At the DFT (PBEsol) level, NaYSeS (space group Cm) shows a static k value of 13.9.
According to DFT (PBEsol), TiO₂ (space group P6₂22) has a static k value of 8.1. Experimentally, TiO2 (rutile, P42/mnm) has a static permittivity of 173 (single crystal, along the principal crystal axis).
According to DFT (PBEsol), Pb₂GeSi₃C₆ (space group P31m) has a static k value of 13.5.
At the DFT (PBEsol) level, CsRbClI (space group Cmm2) shows a static k value of 9.2.
According to DFT (PBEsol), wolframite-type ScTaO4 (space group P2/c) has a static k value of 23.3.
At the DFT (PBEsol) level, Y₂AsPO₈ (space group I-4m2) shows a static k value of 9.8.
According to DFT (PBEsol), Li₂TaNbO₆ (space group R3) has a static k value of 40.9.
At the DFT (PBE) level, Sr2SnTiO6 (space group P4mm) shows a static k value of 44.9.
At the DFT (PBE) level, CdZnW₂O₈ (space group P2) shows a static k value of 19.5.
According to DFT (r2SCAN), Rb₂O₆IBr (space group R3m) has a static k value of 6.7.
According to DFT (PBEsol), ilmenite MgSnO₃ has a static k value of 10.4. Experiment gives MgSnO3 (phase not stated) a static permittivity of 33 (ceramic, 293 K, at 1 MHz).
According to DFT (PBEsol), ordered Si₀.₅Ge₀.₅C (space group P31m) (remark: doubtful) has a static k value of 11.4.
According to DFT (PBE), Na₂AgCuI₄ (space group P-42m) has a static k value of 5.8.
At the PBE+D3(BJ) level, In₃GaSeS₃ (space group Pm) (remark: doubtful) shows a static k value of 10.2.
According to DFT (PBEsol), thortveitite-type Y₂Si₂O₇ has a static k value of 9.1.
According to DFT (PBE), tetragonal PbTiO3 (space group P4mm) has a static k value of 33.2. In the lab, it shows a static permittivity of 200 (tetragonal perovskite, 298 K).